Computed values

[r²SCAN] CoWN2 (P63/mmc): formation energy = -0.35 eV/atom
[r²SCAN+rVV10] Be(PF6)F (R-3): formation energy = -3.00 eV/atom